Calculated properties

manganese aluminum oxide spinel in Fd-3m, cubic
functional: PBEsol+U+V
d-state share of the valence band edge calculated with PBEsol+U+V: 23 %
mean linear-response U: 6.84 eV
average metal–ligand intersite Hubbard V from linear response: 1.10 eV

alpha-iron trifluoride
functional: PBEsol+U+V
d-state share of the valence band edge calculated with PBEsol+U+V: 15 %
mean linear-response U: 5.93 eV
average metal–ligand intersite Hubbard V from linear response: 1.35 eV

CoSO4 in I-4
functional: PBEsol+U+V
d-state share of the valence band edge calculated with PBEsol+U+V: 10 %
mean linear-response U: 8.27 eV
average metal–ligand intersite Hubbard V from linear response: 1.49 eV

FeS2O6F2 in C2, monoclinic
functional: PBEsol+U+V
d-state share of the valence band edge calculated with PBEsol+U+V: 5 %
mean linear-response U: 8.17 eV
average metal–ligand intersite Hubbard V from linear response: 1.36 eV